Calculations on hexagonal CaCuP (P63/mmc, No. 194) (-1% equibiaxial strain in (0001)) with DFT-r2SCAN yield a DOS within ~0.2 eV of EF of 0.128 states/eV per atom, a strain energy per atom of 2.798 meV atom⁻¹ and an average in-plane stress (tensile positive) of -2.233 GPa.